DFT results

At the r²SCAN with HSE06's shift level, Si₀.₆₁B₀.₃₉OxNy glass (N/(N+O) = 0.59) (remark: a learned potential made the glass) shows a computed optical band gap Eg from the Tauc plot of 4.746 eV and a refractive index (633 nm) of 1.749.
According to r²SCAN with HSE06's shift, BaO-doped TiO₂ glass (21 mol% BaO) (remark: a learned potential made the glass) has a computed optical band gap Eg from the Tauc plot of 4.255 eV and a refractive index (633 nm) of 2.198.